Calculated properties

Zn_Ni in AgCo2Ni (P4/mmm, tetragonal) (substitution level 1/8) was studied in PBEsol, where its substitution energy equals -0.35 eV.
Within AM05, the (010) surface of HfIn2 (Cmmm) (6.7 Å film) is found to have a work function Φ of 3.77 eV.
B1 thulium antimonide was studied in WC, where its density of electronic states g(E) within roughly 0.2 eV on either side of the Fermi level equals 8.579 states/eV per atom, its Fermi-surface average of vF equals 0.458 10⁵ m/s, its spin polarization near EF equals -92.71 % and its largest on-site spin moment equals 1.430 μB.
Within GAM, Ti2TaNb3Mn6 (I4mm) (remark: doubtful) is found to have a largest on-site spin moment of 0.648 μB.